DFT results

According to LDA on rescaled PBEsol geometries, the close-packed ledge of type A, with a fourfold microfacet, on (111)-oriented surfaces of cubic cobalt [Fm-3m] (no reconstruction, monolayer-high, from the (335) vicinal surface with 7.8 Å wide terraces) (remark: the same calculation in r2SCAN+rVV10 missed its lab check) has a ledge formation energy per edge repeat unit of 565 meV and a step energy per unit length of 233.3 meV/Å.